Simulation summary

| compound | space group | system | functional | remark | result |
|---|---|---|---|---|---|
| Cu2TiAs2 | P-3m1 | - | SG4 | - | formation energy from the elements -0.35 eV per atom |
| Cd3Se2Te | Imm2 | - | DFT (PBEsol) | without LO-TO splitting | highest Γ-point phonon frequency 187 1/cm |
| PPbSr | P4/nmm | - | OFR2 | doubtful: it includes the strain energy of another functional's geometry | formation energy from the elements -0.77 eV per atom |
| CuLa2 | Pnnm | - | BEEF-vdW | - | average DOS within approximately ±0.4 eV of the Fermi level 1.682 states/eV per atom |
| Mn4Fe2Si3Ge3 | Imm2 | - | r2SCAN meta-GGA | - | average nearest-neighbor distance around Si (CN = 6) 2.463 Å |
| RbFe2As2 | I4/mmm | - | PBEsol+DMFT | - | largest persistent d-electron local moment in the paramagnet 1.295 μ_B; max. d-shell μ_inst 2.166 μ_B; quasiparticle mass enhancement factor m*/m_b 3.098 |
| CGe7 | Cm | - | DFT-LDA | - | formation energy from the elements 0.28 eV per atom |
| Se3Y2 | C2/m | - | EV93 | - | direction-averaged optical dielectric constant 6.518; direction-averaged n(0) 2.553 |
| CMoN2Ta2 | Ama2 | - | r2SCAN-L | - | volume per atom 11.4 Å^3/atom |
| AuCuTe2 | P3m1 | - | optB88-vdW | - | formation energy from the elements 0.01 eV per atom |
| Nb5Pd | Cmmm | (010) biaxial strain, ε = +2% | HSE06 hybrid DFT | without LO-TO splitting | highest Γ-point phonon frequency 226 1/cm |
| K3NbO4 | I4/mmm | - | MACE-MPA-0 (machine-learned potential) | - | bulk modulus 66 GPa |
| C2CuN2S2 | P-1 | - | r2SCAN+D4 | not the ground state; doubtful: it includes the strain energy of another functional's geometry | formation energy from the elements 0.18 eV per atom |
| Mo4Pt3Rh | Amm2 | - | PET-OMat-S (machine-learned potential) | - | softest optical mode frequency at q = 0 (negative if unstable) 93.30 1/cm |
| AgCo2Zr2 | Immm | (001) biaxial strain, ε = +0.75% | r2SCAN meta-GGA | - | average DOS within approximately ±0.2 eV of the Fermi level 0.560 states/eV per atom; DOS spin polarization near E_F -2.34 %; highest spin magnetic moment among all atomic sites 0.953 μ_B; E_strain 1.264 meV per atom; avg. in-plane stress (+ = tension) 1.602 GPa |
| CsRbSeZn | F-43m | - | revM11 | - | calculated E_g (direct) 7.161 eV |